Computed values

amorphous InGaZnO₄ generated with a cooling rate of 270 K/ps, O atom (bonded to 2 In and 2 Zn; 3.16 Å from the defect) at an O vacancy holding one H (charge +1; as H on metal; the missing O was bonded to 1 In, 1 Ga and 1 Zn; nearest metals Ga at 2.0 Å, In at 2.1 Å, Zn at 2.7 Å, In at 3.1 Å and Ga at 3.4 Å) by LAK on r²SCAN geometries (remark: such values missed their lab check; a learned potential made the glass; the sign means little, as η is near 1) -> nuclear quadrupole coupling constant C_Q of ¹⁷O 2.04 MHz